Simulation summary

The reaction [C6H6N]* + Hf(NMe2)4 → NMe2* + [C6H6N]Hf(NMe2)3 (Hf(NMe2)4 = tetrakis(dimethylamido)hafnium) at a full inhibitor layer of aniline (bound by aniline → C6H6N* + ½ H2; 3.5 per nm²), less one molecule per cell, on W(110), with half a layer of O in threefold hollows (2×1) (1.70 nm² cell) was studied in r2SCAN+rVV10 (remark: not checked against measurements; from a constrained structure, not a true saddle), where its ΔE‡ relative to the separated reactants equals 0.80 eV and its E$_{a}$ from the adsorbed state equals 1.94 eV.
Within r2SCAN+rVV10, the reaction Al(iBu)3 → Al(iBu)2* + iBu* (Al(iBu)3 = triisobutylaluminium) at a full inhibitor layer of (dimethylamino)trimethylsilane (bound by SiMe3(NMe2) → SiC5H14N* + ½ H2; 1.9 per nm²), less one molecule per cell, on bare Ru(0001) (1.57 nm² cell) (remark: not checked against measurements; from a constrained structure, not a true saddle) is found to have a ΔE‡ relative to the separated reactants of -2.39 eV.
Within ωB97M-V//r2SCAN+rVV10, the reaction N-H* + Ru(tmm)(CO)3 → N-Ru(CO)3(tmm·H)* (Ru(tmm)(CO)3 = tricarbonyl(trimethylenemethane)ruthenium) at a full inhibitor layer of octylphosphonic acid (bound by OctPO3H2 + NH2* → PC8H18O3* + NH3; 4.3 per nm²), less one molecule per cell, on amorphous Si$_{3}$N$_{4}$ with 4.3 NH$_{2}$ and 4.3 NH per 100 Å² of surface (lateral cell area: 1.16 nm²) (remark: not checked against measurements; a lower path may exist; energies may be too low, as the slab itself rearranged; from a constrained structure, not a true saddle; its edge-sharing tetrahedra may be unusually reactive; one patch of a glass that a learned potential made; the reference layer relaxed to a lower form; the slab has a lower form) is found to have a ΔE‡ relative to the separated reactants of 5.22 eV, an E$_{a}$ from the adsorbed state of 6.01 eV and a change in transition-state energy on inhibition, inhibited minus uninhibited, most favourable site on each surface of 4.67 eV.
The reaction O-[C6H11]* + HfCl4 → O-HfCl3* + [C6H11]Cl at a full inhibitor layer of 3-hexyne (bound by hexyne + H* → C6H11*; 3.1 per nm²) on O-terminated TiN(111) with 1 ML O on the sites of the next N layer and H on 1/3 of the O atoms (lateral cell area: 1.62 nm²) was studied in r2SCAN+rVV10 (remark: not checked against measurements; from a constrained structure, not a true saddle), where its ΔE‡ relative to the separated reactants equals 3.95 eV and its E$_{a}$ from the adsorbed state equals 4.39 eV.
Within HSE06-D3(BJ)//r2SCAN+rVV10, the reaction O-H* + Ru(tmm)(CO)3 → O-Ru(CO)3(tmm·H)* (Ru(tmm)(CO)3 = tricarbonyl(trimethylenemethane)ruthenium) at a full inhibitor layer of phenylphosphonic acid (bound by PhPO3H2 + OH* → PC6H6O3* + H2O; 3.4 per nm²) on amorphous SiO$_{2}$ with 4.1 OH/nm² (lateral cell area: 1.45 nm²) (remark: not checked against measurements; a surface atom is drawn up, over an unknown barrier; from a constrained structure, not a true saddle; one patch of a glass that a learned potential made; the slab has a lower form) is found to have a ΔE‡ relative to the separated reactants of 4.45 eV, an E$_{a}$ from the adsorbed state of 5.05 eV and a change in transition-state energy on inhibition, inhibited minus uninhibited, most favourable site on each surface of 4.34 eV.
Within r2SCAN+rVV10, the reaction Hf(MeCp)2Me2 → Hf(MeCp)Me2* + MeCp* (Hf(MeCp)2Me2 = dimethylbis(methylcyclopentadienyl)hafnium) on bare Mo(110) surface (lateral cell area: 1.12 nm²) (remark: this method missed its lab check on barriers; a higher saddle may lie on the way; crowded by its periodic images; the saddle covers only part of the step; the saddle may be that of another motion) is found to have a ΔE‡ relative to the separated reactants of -2.36 eV and a max ΔE‡ from a minimum on the path of 0.16 eV.
The reaction [C5H5N]* + Ru(tmm)(CO)3 → [C5H5N]Ru(tmm)(CO)2* + CO (Ru(tmm)(CO)3 = tricarbonyl(trimethylenemethane)ruthenium) at a full inhibitor layer of pyridine (bound by pyridine → C5H4N* + H*; 2.0 per nm²), less one molecule per cell, on amorphous MoO$_{3}$, OH coverage 4.1 nm⁻² (native MoOx model) (lateral cell area: 1.46 nm²) was studied in r2SCAN+rVV10 (remark: not checked against measurements; a structure isn't fully relaxed; from a constrained structure, not a true saddle; one patch of a glass that a learned potential made), where its ΔE‡ relative to the separated reactants equals 1.74 eV and its E$_{a}$ from the adsorbed state equals 2.54 eV.
The reaction [C8H17O3P]H* + HfCp(NMe2)3 → [C8H17O3P]Hf(C5H5)(NMe2)2* + HNMe2 (HfCp(NMe2)3 = (cyclopentadienyl)tris(dimethylamido)hafnium) at a full inhibitor layer of octylphosphonic acid (bound by OctPO3H2 + OH* → PC8H17O3* + H* + H2O; 5.0 per nm²) on amorphous HfO$_{2}$ with 6.7 OH/nm² (lateral cell area: 1.19 nm²) was studied in optB88-vdW//r2SCAN+rVV10 (remark: not checked against measurements; from a constrained structure, not a true saddle; one patch of a glass that a learned potential made; the reference layer relaxed to a lower form), where its ΔE‡ relative to the separated reactants equals 7.21 eV and its E$_{a}$ from the adsorbed state equals 8.08 eV.